DFT results

Task: estimate the rev-vdW-DF2 result for Ni(iPr-dad)2 adsorbed on Ni-terminated δ-Ni2Si(100) (axes b < a < c) (iPr-dad: 1,4-diisopropyl-1,4-diazabutadiene).
Answer: shortest N–Ni bond length between adsorbate and surface 2.04 Å, shortest C–Ni bond length between adsorbate and surface 2.05 Å, shortest H–Ni bond length between adsorbate and surface 1.79 Å, longest intra-adsorbate C-C bond length 1.53 Å, longest intra-adsorbate Ni-N bond length 1.98 Å and longest intra-adsorbate C-N bond length 1.49 Å

Q: What does r2SCAN+rVV10 give for SiMe3(NMe2) adsorbed on bare Ni(111) (coverage 1.20 per nm², intact)?
A: The shortest bond from adsorbate N to surface Ni is 2.20 Å, the largest Si-N bond length change upon adsorption is 0.079 Å, the largest C-N bond length change upon adsorption is 0.030 Å and the largest Si-C bond length change upon adsorption is -0.011 Å.